Computed values

α-Al2O3 (space group #167), yttrium-on-aluminum substitution complexed with a zirconium-on-aluminum substitution (YAl–ZrAl), charge 0, spin 1/2, about C3 symmetry by PBEsol on HSE06 geometries → total aluminum spin population 0.03 electrons, total oxygen spin population 0.30 electrons, total yttrium spin population 0.13 electrons, total zirconium spin population 0.54 electrons
wurtzite AlN (space group #186), germanium-on-aluminum substitution complexed with an aluminum vacancy defect (GeAl–VAl), charge 0, spin 1, about C1 symmetry by PBEsol on HSE06 geometries → total aluminum spin population 0.04 electrons, total germanium spin population 0.00 electrons, total nitrogen spin population 1.95 electrons